Calculated properties

Compound & Space group & Case & Method & Remark & Result \\
\hline
Cu substituting for Si at the coincidence interface of tetragonal MoSi2(110) with Ta-terminated WC-type TaN(0001) & - & substituting for Si 1.4 Å from the interface plane, one solute atom per 0.71 nm², matched at 4:9 surface cells, rotated by 0.1°, TaN strained by 2.8% and 2.5% & DFT (r2SCAN) & not checked against measurements; an idealized interface, with no sites tried inside the TaN & segregation energy relative to a substitutional site in bulk MoSi$_2$ (negative = favorable segregation) -0.73 eV \\
zircon-type HfSiO$_4$ & - & Cu incorporated on the Hf sublattice (Cu$_{\mathrm{Hf}}$), charge -3, atom: Si with 4 O at 1.59 to 1.65 Å, 3.0 Å from the defect & HSE06 ΔSCF on r2SCAN geometries & such values missed their lab check; the frozen core may make Si's shifts 10 to 20% too large & Si 2p binding energy shift with respect to the pristine bulk -1.38 eV \\
4H-SiC(000-1) (rest of the surface covered with H) & - & reaction F* + H* → HF(g) (recombinative desorption) at two neighbouring top atoms (C-F and C-H), calculated in a cell of 0.98 square nanometers & r2SCAN+rVV10 & charges from the smooth valence density & AIM charge of the reacting F atom in the transition structure -0.73 e; AIM charge of the reacting H atom in the transition structure 0.45 e \\
H/Si(001)-(2×1) (fully covered apart from the reacting sites) & - & band of the symmetric Ge-H stretch of GeH3 bonded to Ge (one mode per cell) at the reacting site after the step Ge2H6(g) → Ge2H5* + H* (at the two atoms of one dimer (bare Ge and bare Ge)), cell covering 2.4 square nanometres & rev-vdW-DF2 & not checked against measurements; the product may have lower forms & out-of-plane IR intensity per cell 5.3 km/mol \\
gas-phase reaction Y(OMe)3 → Y(OMe)2 + OMe & - & - & a collision-limit estimate on ωB97M-V//PBE0-D3(BJ) & not checked against measurements & log10 of an upper bound on the high-pressure rate constant in s⁻¹ at 200 °C -32.6; log10 of an upper bound on the high-pressure rate constant in s⁻¹ at 300 °C -23.6; log10 of an upper bound on the high-pressure rate constant in s⁻¹ at 400 °C -17.4 \\
cubic RuSi & Pm-3m & Ge incorporated on the Si sublattice (Ge$_{\mathrm{Si}}$), chemical potentials bounded by the elemental phases or spontaneous vacancy formation, competing compounds not considered & DFT (r2SCAN) & not checked against measurements & Ge impurity formation energy in the Ru-rich limit, referenced to bulk Ge 0.73 eV; Ge impurity formation energy in the Si-rich limit, referenced to bulk Ge 1.00 eV \\
amorphous In-Ga-Zn oxide (In:Ga:Zn = 1:1:4) & - & Ga atom (bonded to 4 O; 3.15 Å from the defect) at interstitial H (charge -1; as H on metal; nearest metals Zn at 1.6 Å, Zn at 1.8 Å, Zn at 2.7 Å, Zn at 3.0 Å and Ga at 3.1 Å) & LAK on r2SCAN geometries & such values missed their lab check; a learned potential made the glass; usually not the lowest form at this charge & ⁷¹Ga quadrupolar coupling constant C_Q -10.8 MHz \\
hexagonal ZrPtGa & P-62m & - & r2SCAN + SOC & not checked against measurements; the phonons aren't converged; the lattice has imaginary phonons at 295 K in one or more functionals & a-axis ρ₀λ figure of merit in the constant-mean-free-path approximation 508 ×10⁻¹⁶ Ω m²; c-axis ρ₀λ figure of merit in the constant-mean-free-path approximation 9.64 ×10⁻¹⁶ Ω m²; directionally averaged resistivity–mean free path product, constant-λ approximation 27.9 ×10⁻¹⁶ Ω m² \\
bare Ir(111) & - & surface Ir atom (bonded to 9 Ir, and to O of the adsorbate; level with the adsorbate-free surface's top heavy atom) beside intact adsorbed WOCl4, coverage 0.98 per nm² & PBEsol ΔSCF on r2SCAN+rVV10 geometries & its lab check passed, but had no case like this; partly dissociated, with a bond stretched by over 18%; at best metastable, as a reacted form is lower & BE(Ir 4f7/2) relative to the Fermi edge with single-line experimental calibration 60.73 eV; Ir 4f7/2 chemical shift referenced to the substrate's own Ir 4f7/2 line -0.07 eV \\
amorphous Al2SiO5 & - & one H2O molecule, at one cell's bottleneck, in a ring of 5 Al, 3 Si and 8 O atoms, centred 1.45 Å from the nearest atom of the undisturbed glass, closest contact H to O 1.65 Å & transition-state theory on r2SCAN+rVV10 & not checked against measurements; a learned potential made the glass; bonds of the glass change; for the intact gas, which may also react with the glass; one of the path's saddles is unconfirmed, so the barrier may be too low; a lower path may be missing; uncertain by an order of magnitude or more; a real film may be far more permeable & log₁₀ gas permeability in mol·m/(m²·s·Pa), that cell, dilute limit, 200 °C -25.7; log₁₀ gas permeability in mol·m/(m²·s·Pa), that cell, dilute limit, 400 °C -22.9; log₁₀ gas permeability in mol·m/(m²·s·Pa), that cell, dilute limit, 900 °C -20.0 \\
the reaction Si2H6* + Br* → SiH3SiH2* + HBr* on Mo(321) precovered with 6.3 Br per nm² & - & 1.11 nm² cell & optB88-vdW//rev-vdW-DF2 & not checked against measurements; an adsorbed state may be short-lived; it may split as it lands; the layer rearranges into a higher form than its reference, and a lower one may exist & ΔE of reaction with adsorbates at infinite separation 0.96 eV \\
fluorine-modified monoclinic HfO$_2$(-111) (formerly bare, O substituted by 2 F, 1.5 per nm²) & - & recoil ejection of HfF from the surface, HfF (bridging ligands included) given a 25.41 eV kick normal to and out of the surface, 6 Hf-O and 1 F-Hf bonds to the surface, Hf lying 1.93 Å below the top atom, 1.31 nm² lateral cell, 0 K, one MD run, desorbing fragment = kicked atoms with retained ligands, minus any fragments that broke loose & r2SCAN molecular dynamics & - & magnetization inside the outgoing fragment's atomic spheres at 231.02 fs 0.07 μB \\
reaction SiH2I2* → SiHI2* + H* on Si-terminated tetragonal MoSi2(112) precovered with 3.6 (Cp) per nm² & - & 1.65 nm² of surface per periodic cell & rev-vdW-DF2 & the layer rearranges into a higher form than its reference, and a lower one may exist; the search may have missed a lower arrangement of the layer; the barrier may be too low, as DFT didn't follow the whole path & breaking Si-H bond distance at the TS 1.88 Å; magnitude of the TS imaginary frequency with the slab atoms held fixed 129 cm^-1; net atomic Bader charges summed over the adsorbate in the transition state -0.49 e; ZPE correction to E$_a$,fwd -0.12 eV \\
gas-phase reaction AlH$_2$F + H$_2$ → AlH$_3$ + HF & - & - & collision-limit rate theory on ωB97M-V//ωB97X-D3(BJ) & this method missed its lab check on rates; no saddle was found, and the real rate may be far lower & log10 of an upper limit on the reaction probability per collision at 100 °C in the high-pressure limit -24.6; log10 of an upper limit on the reaction probability per collision at 200 °C in the high-pressure limit -19.4; log10 of an upper limit on the reaction probability per collision at 300 °C in the high-pressure limit -16.1; log10 of an upper limit on the reaction probability per collision at 400 °C in the high-pressure limit -13.7 \\
amorphous In-Ga-Zn-O (In:Ga:Zn = 4:1:1) & - & O atom (bonded to 2 In and 1 Ga; 2.97 Å from the defect) at an O vacancy (charge 0; the missing O was bonded to 3 In and 1 Zn; nearest metals In at 1.9 Å, In at 2.2 Å, Zn at 2.5 Å, In at 2.6 Å and Ga at 3.2 Å) & HSE06 on r2SCAN geometries & such values missed their lab check; a learned potential made the glass & ¹⁷O NMR quadrupolar coupling parameter C_Q 4.15 MHz \\
INT1 for H$_3$PO$_4$-aided hydrolysis of the Si–N bond in SiF$_3$–N(CH$_3$)$_2$ (SiCN cluster model) in water & - & 3 further explicit waters, etchant at 1 mol/L, associative path; at this point: adduct & ωB97M-V/SMD//B3LYP-D4 & - & WBI of the Si–N bond to the leaving group 0.46; IAO charge on the central Si atom 2.01 e; partial charge on the leaving nitrogen from intrinsic atomic orbital analysis -0.49 e; Si-O Wiberg bond order (new bond) 0.65 \\
indium gallium oxide (amorphous, 1 In per 5 Ga) & - & O atom (of those within 4 Å) whose 1s level changes most at an O vacancy (charge +2) & HSE06 ΔSCF on r2SCAN geometries & not checked against measurements; a learned potential made the glass; without the cell's charged background, about 0.2 eV higher per unit of positive charge; some sites aren't minima in HSE06; most sites include a lasting rearrangement of the glass & average O 1s chemical shift from the mean oxygen binding energy in the defect-free film (38 sites) 0.43 eV; O 1s BE shift vs. the defect-free film's O mean (lowest of 38 sites) -1.12 eV; ΔBE(O 1s) relative to the O mean in the defect-free film (max of 38 sites) 1.36 eV; O 1s BE shift vs. the defect-free film's O mean (average of the 4 sites with 2 Ga as bonded neighbors) -0.89 eV; O 1s BE shift vs. the defect-free film's O mean (average of the 20 sites with 3 Ga as bonded neighbors) 0.79 eV; relative O 1s binding energy (O mean in the defect-free film set to zero), mean across the 4 sites with 2 In + 2 Ga coordination 0.71 eV \\
clean (110) surface of GaP & - & reaction Bi(CH3)3(g) → Bi(CH3)2* + CH3* (dissociative adsorption; Bi(CH3)2 goes to the P atom and CH3 to the Ga atom) at two bonded surface atoms (bare Ga and bare P), calculated in a cell of 1.25 square nanometers & r2SCAN+rVV10 & - & ZPE(TS) − ZPE(adsorbed reactants) -0.04 eV; zero-point energy correction to the transition-state energy relative to the separated reactants -0.02 eV; zero-point correction to the adsorption energy of the unreacted molecule 0.03 eV; zero-point energy correction to ΔE$_{rxn}$ (separated reactants → product) 0.03 eV \\
adsorbate-free Ru(10-10) surface & - & ordered monolayer of the carboxylic acid C9H18O2 (R-COOH → RCOO* + ½ H2, R = octyl), packing density 3.49 molecules/nm², 2 per supercell & r2SCAN+rVV10 on rev-vdW-DF2 geometries & this kind of calculation missed its lab check; such changes were mostly too negative & ΔΦ -1.20 eV \\
the reaction SiH3CH3* → CH3* + SiH3* on Si-terminated C54-TiSi2(111) precovered with 3.7 N(CH3)2 per nm² & - & 1.36 nm² cell & harmonic transition-state theory on r2SCAN+rVV10//rev-vdW-DF2 & the same calculation in rev-vdW-DF2 missed its lab check on clean surfaces' barriers; the layer rearranges into a higher form than its reference, and a lower one may exist & log10(k$_1$/s⁻¹), forward step, T = 200 °C -9.3; log10(k$_1$/s⁻¹), forward step, T = 300 °C -5.9; log10(k$_1$/s⁻¹), forward step, T = 400 °C -3.4; 300 °C reverse rate constant per site at unit coverages, log10(k/s⁻¹) -0.6; log10 of the reactive sticking coefficient at 300 °C, neglecting site blocking by the layer -18.5 \\
amorphous GeO$_2$ network & - & one H2O molecule, at the bottleneck of one simulation cell, centered 2.72 Å from the nearest atom of the unperturbed glass, shortest guest–host contact H···O 1.99 Å & r2SCAN on r2SCAN+rVV10 geometries & not checked against measurements; a learned potential made the glass; what the saddle joins is unconfirmed; one of the path's saddles is unconfirmed, so the barrier may be too low; a lower path may be missing & gas permeation barrier, taken as the maximum insertion energy along the easiest path through the glass with respect to the free gas -0.13 eV; migration energy E$_m$ (deepest site to the peak of the lowest-barrier path across the glass) 0.70 eV \\
amorphous In-Ga-Zn-O (In:Ga:Zn = 1:4:1) & - & In atom (bonded to 5 O; to 6 O without the defect; 3.79 Å from the defect) at an O vacancy (charge +2; the missing O was bonded to 2 Ga and 2 Zn; nearest metals Ga at 2.0 Å, Zn at 2.4 Å, Ga at 2.8 Å, Zn at 2.9 Å and Zn at 3.3 Å) & HSE06 on r2SCAN geometries & such values missed their lab check, which had only other elements; a learned potential made the glass; the sign means little, as η is near 1 & nuclear quadrupole interaction constant C_Q(¹¹⁵In) 186 MHz \\
SiO2 on Si(111) & - & Si atom (bonded to 4 Si at 2.36 to 2.53 Å; 4.2 Å from the defect's centre; 7.1 Å into the Si from the interface) at interstitial H (charge -1; 8.5 Å into the Si from the interface) in a stack & HSE06 ΔSCF & atoms' shifts narrowly missed their lab check; one small model of the interface; the frozen core made Si's shifts 12% too large in test molecules & ΔBE(Si 2p) vs. the interior mean of defect-free Si -0.79 eV \\
F-terminated bixbyite In$_2$O$_3$(111) (3.4 F nm⁻²) & - & ligand transfer F* + AlH(CH3)2 → H* + AlF(CH3)2, which hands H to a top In atom (originally bonded to 3 O and 3 F), simulation cell with a 1.78 nm² cross-section parallel to the surface & ωB97M-V//r2SCAN+rVV10 & r2SCAN+rVV10 missed its lab check on barriers; a higher saddle may lie on the way; a lower path may exist; the barrier may be largely the molecule's release from another site; the reagent may bind far more strongly at the surface's O & activation barrier relative to the adsorbed state 1.19 eV; effective activation energy E$_a$,eff (largest uphill climb from any state to a later one, desorption included) 2.16 eV \\
h-BN & P63/mmc & B on N's site next to B on N's site, at the measured lattice, charge +1, spin 1/2, about Cs symmetry, nucleus: N with 3 B at 1.33 to 1.44 Å, 2.73 Å from the atom with the most spin & r2SCAN on HSE06 geometries & in a test radical the isotropic part was over 25% off the all-electron value & a$_{iso}$(¹⁴N) 5.44 MHz; ¹⁴N dipolar HFCC A$_{dip}$ (A∥ = A$_{iso}$ + 2A_dip) 5.11 MHz \\
in-plane diffusion of C in the Σ3 (111)/[1-10] symmetric tilt GB of BCC W & - & - & RPBE & the same calculation in r2SCAN missed its lab check & energy of substitutional C relative to the lowest-energy C configuration there 1.89 eV; energy difference between interstitial C and the most stable state of C there 0.00 eV \\
interstitial O in amorphous In-Ga-Zn oxide (In:Ga:Zn = 3:1:2) & - & at a site where it rests at charge 0 as a peroxide ion, with O bonded to Zn at 1.93 Å, In at 2.44 Å, and O bonded to In at 2.27 Å, In at 2.31 Å, In at 2.32 Å & DFT (r2SCAN) & a learned potential made the glass; not checked against measurements, and a related check on crystals missed; the RPA puts such levels lower in energy; one site in one model; includes a lasting rearrangement of the glass & (0/2−) CTL below the CBM 0.89 eV \\
monolayer of MoS2, then modified (S replaced by F: 8.6 per nm²) & - & recoil ejection of MoF from the surface, kick along the outward normal to the group MoF as a whole with ligands that it shared with its neighbours, which has 3 Mo-S, 2 Mo-F and 2 F-Mo bonds to the surface and whose Mo lies 1.90 Å below the highest atom, 1.40 nm² cell at 0 K, one trajectory after a recoil of 10.65 eV, the departing fragment being the kicked atoms with any ligands that hung on them, less any that have broken away & r2SCAN molecular dynamics & - & kinetic energy associated with the fragment's normal velocity at 14.28 fs 7.42 eV; kinetic energy associated with the fragment's normal velocity at 31.21 fs 4.23 eV; kinetic energy associated with the fragment's normal velocity at 50.66 fs 3.72 eV; kinetic energy associated with the fragment's normal velocity at 69.76 fs 3.57 eV; kinetic energy associated with the fragment's normal velocity at 89.37 fs 3.11 eV; kinetic energy associated with the fragment's normal velocity at 112.15 fs 2.37 eV \\
hydroxylated anatase TiO2(001), with 4.7 terminal OH per nm² & - & surface O atom (bonded to H and 2 Ti; 1.2 Å below the adsorbate-free surface's top heavy atom) beside intact adsorbed MoF6, coverage 0.78 per nm² & r2SCAN+rVV10 & the real surface's full reconstruction is left out; at best metastable, as a reacted form is lower & oxygen–hydrogen bond length 0.98 Å; O-Ti bond length (min) 1.89 Å; largest bond length d(O–Ti) 2.12 Å \\
Hf(HCl)(NH2)CpCl adsorbed on Hf/N-terminated HfN(100) & - & - & rev-vdW-DF2 & this method missed its lab check; some starts fell apart, so it may be short-lived & reaction energy of formation from solid hafnium and the gases CH$_4$, HCl, NH$_3$ and H$_2$ 0.39 eV \\
zinc blende AlN with Ca on 16.7% of the cation sites and Ge on 16.7% of the cation sites & - & stress-free, one quasi-random Al32Ca8Ge8N48 cell & HSE06 on r2SCAN+rVV10 geometries & not checked against measurements & valence band edge relative to the wurtzite VBM, with levels aligned at the anions -0.14 eV; shift of the conduction band minimum from its wurtzite-phase value, referenced to the anions 0.03 eV \\
the reaction NiCl2(g) + 1/2 N2H4(g) → Ni(s) + 1/2 N2(g) + 2 HCl(g) & - & - & CCSD(T) with measured sublimation enthalpies & - & ΔH(298 K) of reaction -1.68 eV \\